Ge2 P6 Si1 Zn3 (space group C2)
functional: PET-MAD-S 1.6+D3(BJ) (machine-learned potential)
G_VRH: 49.45 GPa
Young's modulus E in the Hill approximation: 123.1 GPa
highest Γ-point phonon frequency of the simulation cell: 454.9 cm^-1
excess enthalpy over a mechanical mixture of P-4m2 ZnGeP2 and P-4m2 ZnSiP2: -0.924 meV atom⁻¹
Poisson's ratio (Hill): 0.244
polycrystalline longitudinal elastic wave velocity vl: 6.057 km s⁻¹

H1 Rb1 S1 (space group R3m), with the lattice vectors of CsHS
functional: HSE06
theoretical band gap: 3.88 eV

Al1 Ga2 N1 P2 (space group Imm2)
functional: PET-OMat-S (machine-learned potential)
formation energy: -0.45 eV/atom

C1 Hf2 N1 (space group Pnnm)
functional: r²SCAN+SOC
average DOS within approximately ±0.2 eV of the Fermi level: 0.274 states/eV per atom

Li2 P1 Rb1 S3 Se1 (space group Cm)
functional: r²SCAN+D4
static εr: 7.2

SnSiGe2 (space group Pmm2)
functional: PET-OMat-S (machine-learned potential)
volume per atom: 25.9 Å3/atom

strontium tantalum oxide SrTa2O6 (space group C2/m), +2.4% [100]/[010] shear strain
functional: r²SCAN-L
E(ε) − E(0): 1.245 meV atom⁻¹
τ_shear: 1.107 GPa

cesium silver iodide Cs2AgI (space group P4/mmm)
functional: RS-DDH
theoretical band gap: 1.60 eV

Bi1 P1 Tl2 (space group I-42d)
functional: PET-OMAD-S (machine-learned potential)
volume per atom: 32.9 Å3/atom

Pt2S3Te (space group P3m1), +3% biaxial strain in the (0001) plane
functional: LDA+SOC
average DOS within approximately ±0.2 eV of the Fermi level: 0.302 states/eV per atom

B6 Hf2 Si1 (space group P6/mmm)
functional: HSE06
bulk modulus B0: 199 GPa

LuCoC2 (space group Amm2), +0.75% shear strain between [001] and [010]
functional: PET-OMat-S (machine-learned potential)
lowest Γ-point phonon frequency excluding acoustic modes (imaginary reported as negative): 170.4 cm^-1

V2GaC MAX phase
functional: SevenNet-0 (machine-learned potential)
remark: without LO-TO splitting
highest Γ-point phonon frequency: 513 cm^-1

Cu2InAlSeS3 (space group P1)
functional: HSE06
theoretical band gap: 1.92 eV

TiPdZn2 (space group F-43m)
functional: PBEsol
lowest Γ-point phonon frequency excluding acoustic modes (imaginary reported as negative): 132.9 cm^-1
dimensionless electron–phonon coupling λel-ph: 0.329
electron mean free path (EMFP) at 300 K: 4.649 nm

Al4 As1 Ga3 P6 (space group R3m)
functional: r²SCAN+rVV10
hole effective mass mh* harmonically averaged over directions: 0.296 mₑ

lanthanum iron carbide LaFe2C2 (space group I4/mmm), +1.5% (001) biaxial strain
functional: PBEsol
remark: without LO-TO splitting
highest Γ-point phonon frequency: 607 cm^-1

B1 N1 (space group P-6m2)
functional: rev-vdW-DF2
formation energy: -1.35 eV/atom
observed: B1 N1 (phase not stated): formation enthalpy -252.4 kJ/mol (298 K)

Ge1 O4 Pb1 (space group P21/c)
functional: MACE-MPA-0 (machine-learned potential)
formation energy: -1.24 eV/atom

magnesium ruthenium arsenide MgRuAs (space group P4/nmm)
functional: r²SCAN
volume per atom: 17.0 Å3/atom

hafnium tantalum vanadium silicide HfTaVSi6 (space group P2)
functional: r²SCAN
electron-phonon resistivity at 300 K: 18.5 micro-ohm cm

La2Rh4NiPtB2 (space group I4/mmm)
functional: r²SCAN+rVV10
average DOS within approximately ±0.4 eV of the Fermi level: 0.199 states/eV per atom

Na1 Rh1 S1 Se1 (space group R3m)
functional: HSE06
theoretical band gap: 1.76 eV

ruthenium palladium nickel germanide RuPd2NiGe2 (space group P-4m2)
functional: HSE06
remark: doubtful: it includes the strain energy of another functional's geometry
formation energy: -0.42 eV/atom

Sr4SbCl5 (space group Immm)
functional: optB86b-vdW
electron effective mass: 0.37 mₑ

molybdenum arsenide Mo3As (space group Pm-3n)
functional: HSE06
theoretical band gap: 0.00 eV

ScInN2 (space group C2/m)
functional: MACE-MPA-0 (machine-learned potential)
bulk modulus B0: 172 GPa

aluminum telluride AlTe (space group R3m), at 2 GPa
functional: r²SCAN+D3(BJ)
lowest Γ-point phonon frequency excluding acoustic modes (imaginary reported as negative): 52.38 cm^-1
average lattice thermal conductivity at 300 K: 14.40 W/(m·K)
lattice thermal conductivity κ⊥ (normal to c) at 300 K: 19.90 W/(m·K)
κl,avg (300 K, no isotope scattering): 16.09 W/(m·K)

tantalum titanium carbide TaTiC (space group Cm)
functional: HISS
average DOS within approximately ±0.2 eV of the Fermi level: 0.335 states/eV per atom

La4Ga2Si3Ge3 (space group C2)
functional: r²SCAN+SOC
volume per atom: 23.0 Å3/atom

potassium titanium fluoride K2TiF6 (space group Fm-3m)
functional: r²SCAN
theoretical direct band gap: 5.583 eV

Cd2 Pb2 S3 Te1 (space group Pm)
functional: PBEsol
hole effective mass mh* harmonically averaged over directions: 0.554 mₑ
G_VRH: 8.27 GPa
Young's modulus E in the Hill approximation: 22.99 GPa
Poisson's ratio (Hill): 0.389
polycrystalline longitudinal elastic wave velocity vl: 2.733 km s⁻¹